When Ca2YSbO6 (R-3) (at 300 K) is calculated with r2SCAN, the lattice thermal conductivity (a) is 4.3 W/(m K), the lattice thermal conductivity (b) is 4.3 W/(m K) and the lattice thermal conductivity (c) is 3.6 W/(m K).
When Co1 Mn1 Sn1 Ti1 (F-43m, #216) (temperature: 300 K) is calculated with r2SCAN, the lattice thermal conductivity is 3.3 W/(m K), the isotopically pure lattice thermal conductivity is 3.3 W/(m K), the lattice thermal conductivity in 100 nm grains is 2.5 W/(m K), the lattice thermal diffusivity is 1.3 mm²/s, the isochoric heat capacity is 2.59 MJ/(m³ K) and the heat capacity weighted anharmonic linewidth percent of frequency is 2.8.
When Mg1 O4 Zn1 Zr1 (Imma, #74) (temperature: 300 K) is calculated with r2SCAN, the lattice thermal conductivity is 10 W/(m K), the isotopically pure lattice thermal conductivity is 10 W/(m K), the lattice thermal conductivity in 100 nm grains is 5.8 W/(m K), the lattice thermal diffusivity is 3.8 mm²/s, the isochoric heat capacity is 2.73 MJ/(m³ K) and the heat capacity weighted anharmonic linewidth percent of frequency is 2.3.
When Cd1 Cs1 Dy1 Te3 (Cmcm, #63) (temperature: 300 K) is calculated with r2SCAN+rVV10, the lattice thermal conductivity is 1.1 W/(m K), the isotopically pure lattice thermal conductivity is 1.1 W/(m K), the lattice thermal conductivity in 100 nm grains is 0.85 W/(m K), the lattice thermal diffusivity is 0.95 mm²/s, the isochoric heat capacity is 1.11 MJ/(m³ K) and the heat capacity weighted anharmonic linewidth percent of frequency is 2.1.
When Cl1 O1 Y1 (R-3m, #166) (temperature: 600 K) is calculated with r2SCAN+rVV10, the lattice thermal conductivity (a) is 9.0 W/(m K), the lattice thermal conductivity (b) is 9.0 W/(m K) and the lattice thermal conductivity (c) is 0.86 W/(m K).
When Ag1 Au1 K2 Te2 (P-6m2, #187) (temperature: 300 K) is calculated with r2SCAN+rVV10, the lattice thermal conductivity (a) is 1.4 W/(m K), the lattice thermal conductivity (b) is 1.4 W/(m K) and the lattice thermal conductivity (c) is 0.58 W/(m K).
When As2 O7 Ti1 (P2_1/c, #14) (temperature: 600 K) is calculated with r2SCAN, the lattice thermal conductivity (a) is 2.0 W/(m K), the lattice thermal conductivity (b) is 1.6 W/(m K) and the lattice thermal conductivity (c) is 1.6 W/(m K).
We ran r2SCAN+U on Ga1 Mg1 Mo1 O4 (Imma, #74) (temperature: 300 K) and found that its lattice thermal conductivity (a) is 32 W/(m K), its lattice thermal conductivity (b) is 32 W/(m K) and its lattice thermal conductivity (c) is 29 W/(m K).
We ran r2SCAN+rVV10 on As4 Ca3 Sr2 (P2_1/c, #14) (temperature: 300 K) and found that its lattice thermal conductivity (a) is 1.5 W/(m K), its lattice thermal conductivity (b) is 1.6 W/(m K) and its lattice thermal conductivity (c) is 1.6 W/(m K).
We ran r2SCAN+rVV10 on AsTe (P-1) (at 300 K) and found that its lattice thermal conductivity is 0.87 W/(m K), its isotopically pure lattice thermal conductivity is 0.88 W/(m K), its lattice thermal conductivity in 100 nm grains is 0.71 W/(m K), its lattice thermal diffusivity is 0.68 mm²/s, its isochoric heat capacity is 1.28 MJ/(m³ K) and its heat capacity weighted anharmonic linewidth percent of frequency is 3.4.
When Mo2 O16 P4 Sr1 (P2_1/c, #14) (temperature: 300 K) is calculated with r2SCAN+U, the lattice thermal conductivity is 1.5 W/(m K), the isotopically pure lattice thermal conductivity is 1.5 W/(m K), the lattice thermal conductivity in 100 nm grains is 1.4 W/(m K), the lattice thermal diffusivity is 0.73 mm²/s, the isochoric heat capacity is 2.11 MJ/(m³ K) and the heat capacity weighted anharmonic linewidth percent of frequency is 2.4.
We ran r2SCAN+rVV10 on erniggliite (Tl2SnAs2S6) (temperature: 300 K) and found that its lattice thermal conductivity (a) is 0.83 W/(m K), its lattice thermal conductivity (b) is 0.83 W/(m K) and its lattice thermal conductivity (c) is 0.36 W/(m K).